Task: estimate the r2SCAN+rVV10 result for a two-dimensional crystal of monoclinic HfSSe in #12 (1 layer) (remark: doubtful: the k-points may have missed a band edge, or a crossing of bands).
Answer: conduction-band effective mass 0.41 m₀

Task: estimate the rev-vdW-DF2 result for hexagonal WSeTe in #186.
Answer: volume per atom 22.9 Å^3/atom

Q: What does HSEsol give for substitutional Ba on the K site (BaK) in rhombohedral ordered Rb0.5K0.5H in #166 (1 in 7)?
A: The calculated widest gap in the density of states around E_F is 3.207 eV, the calculated occupied-unoccupied gap is 0.143 eV and the highest spin magnetic moment among all atomic sites is 0.094 μB.

Q: What does MACE-MPA-0 (machine-learned potential) give for cubic Ba4S3O in #221?
A: The volume per atom is 31.1 Å^3/atom.

Task: estimate the PW91 result for the (111) surface plane of Pd (6.8 Å film) (remark: doubtful: it includes the strain energy of another functional's geometry).
Answer: surface energy 1.35 J/m^2
Experimentally, Pd (fcc, Fm-3m) has a mean surface energy of 2.1 J/m².

Q: What does optB88-vdW give for the (100) surface plane of orthorhombic VW in #65 (10.8 Å film)?
A: The D(E) averaged from about 0.2 eV below to about 0.2 eV above E_F is 1.433 states/eV per atom.

Task: estimate the r2SCAN+rVV10 result for monoclinic IrCoGeSi in #4.
Answer: D(E) averaged from about 0.2 eV below to about 0.2 eV above E_F 0.311 states/eV per atom

Q: What does PBEsol give for rhombohedral ordered Sn0.2Si0.8C in #160?
A: The calculated widest gap in the density of states around E_F is 0.759 eV and the calculated occupied-unoccupied gap is 0.759 eV.